Computed values

1. InGaSSe [R3m], +1.5% uniaxial strain along [11-20]: PBE+D3(BJ) electron effective mass 0.11 m0
2. 2H-gallium monophosphide, under biaxial strain of +1.6% in the (10-10) plane, other dimensions fixed: DFT (LDA) orientationally averaged effective hole mass (harmonic average) 0.195 m0; vs experiment: unstrained GaP (phase not stated): hole mass = 0.6 m_e (4 K)
3. Sc2CF2 [P-3m1]: SevenNet-l3i5 (machine-learned potential) single-crystal elastic constant C44 25.76 GPa, polycrystalline Poisson's ratio ν (Hill average) 0.235, vL (polycrystal) 5.928 km s⁻¹, transverse acoustic velocity vT in polycrystalline form 3.487 km s⁻¹, elastic Debye temperature θD 482.4 K
4. trigonal Ga3Al3N4As2 [P3m1], (0001) biaxial strain, ε = +1.6%: DFT-PBEsol theoretical Eg 0.00 eV
5. rock salt baria: rigid-ion Morse (force field) bulk modulus B0 57 GPa; vs experiment: bulk modulus = 66.2 GPa (halite, isothermal)
6. trigonal Mg3S2Se [P3m1]: DFT-HSE06 theoretical smallest direct gap 3.603 eV
7. monoclinic Sn2Ge3SiN8 [Cm], +2.4% [001] uniaxial strain: PET-OMAD-S (machine-learned potential) strain energy per atom 6.456 meV per atom, axial stress under uniaxial loading (tensile positive) 7.963 GPa
8. Ge7C [P3m1]: DFT (LDA) formation energy 0.36 eV atom⁻¹
9. WMoO6 [P4/nmm], -0.5% biaxial strain in the (001) plane: DFT-r2SCAN atomic volume 14.0 Å3/atom
10. monoclinic ditin trioxide [P2_1/c], fixed Pb2O3 cell: DFT-PBEsol orientationally averaged effective hole mass (harmonic average) 1.560 m0
11. cubic sodium wolframate, -4.5% strain along [111], no Poisson relaxation: DFT (LDA) (remark: doubtful) orientationally averaged effective hole mass (harmonic average) 3.972 m0
12. orthorhombic copper indium oxide [Pna2_1], at a pressure of 8 GPa: DFT-PBE theoretical Eg 0.37 eV
13. tetragonal PbSnCs2I6 [P4/mmm]: PET-MAD-S 1.6 (machine-learned potential) single-crystal elastic constant C44 4.30 GPa
14. Si3Ge5 [P-43m], +1% biaxial strain in the (001) plane: PBE0@PBE theoretical smallest direct gap 1.571 eV
15. tetragonal NbTa2K3O9 [P4/mmm], under +2.25% shear between [100] and [001]: DFT-PBE electron effective mass 0.39 m0
16. Cd6SSe5 [P3m1]: DFT-PBEsol single-crystal elastic constant C33 84.32 GPa, single-crystal elastic constant C44 13.13 GPa, polycrystalline Poisson's ratio ν (Hill average) 0.369, vL (polycrystal) 3.645 km s⁻¹, transverse acoustic velocity vT in polycrystalline form 1.662 km s⁻¹, elastic Debye temperature θD 184.7 K
17. trigonal Ga2SbAs [P3m1], P3m1-ordered, unlike-pair fraction 12%: PET-OMat-S+D3(BJ) (machine-learned potential) total energy with respect to the P3m1 configuration with 25% unlike-atom pairs -0.966 meV per atom
18. orthorhombic GaB3N2P2 [Pmm2], at a pressure of 8 GPa: DFT (LDA) electron effective mass 0.41 m0
19. orthorhombic AlTh [Cmcm]: AM05 formation energy -0.28 eV atom⁻¹
20. hexagonal TiKPBr2 [P-6m2], fixed KHfPBr2 cell: DFT-PBEsol single-crystal elastic constant C33 58.80 GPa, single-crystal elastic constant C44 17.16 GPa, polycrystalline Poisson's ratio ν (Hill average) 0.354
21. orthorhombic Al2ScLaO6 [Imm2], (010) biaxial strain, ε = +3%: PET-OMat-S+D3(BJ) (machine-learned potential) atomic volume 10.7 Å3/atom
22. orthorhombic PdFe7 [Cmmm], +1% [100] uniaxial strain: DFT-PBEsol magnetic moment per atom 2.18 μB/atom
23. La3AlC [Pm-3m], -3% biaxial strain in the (001) plane: DFT-PBEsol theoretical Eg 0.00 eV
24. YScIn2N4 [Pmm2], +1.6% uniaxial strain along [100]: optB86b-vdW strain energy per atom 2.927 meV per atom, axial stress under uniaxial loading (tensile positive) 4.655 GPa
25. MgNbMo2 [P2/m]: DFT-PBEsol average distance from the Mg site to its 14 nearest neighbors 2.967 Å
26. Si4C3Ge [Amm2], -2% uniaxial strain along [001]: DFT (LDA) electronic DOS in a window of about ±0.2 eV centered on the Fermi energy 0.096 states/eV per atom
27. gallium monoselenide, 2D sheet: DFT-PBEsol ionisation energy 5.88 eV
28. hexagonal Co4C2AsCl [P-6m2]: SevenNet-0 (machine-learned potential) (remark: doubtful: it relaxed to a cell whose proportions differ from the given one's by over 8%) atomic volume 11.2 Å3/atom
29. tetragonal perovskite barium titanium oxide, fixed PbTiO3 cell: GW (G0W0@PBE) theoretical Eg 3.58 eV; vs experiment: BaTiO3 (P4mm): band gap = 3.2 eV (undoped)
30. hexagonal Sn4Li9 [P6_3/mmc], (0001) biaxial strain, ε = -0.8%: PET-MAD-S 1.6 (machine-learned potential) atomic volume 18.6 Å3/atom
31. MoSSe, 2D sheet: DFT-r2SCAN theoretical Eg 1.63 eV
32. NbMoS2Se2 [P3m1]: PBE+D3(BJ) formation energy -0.91 eV atom⁻¹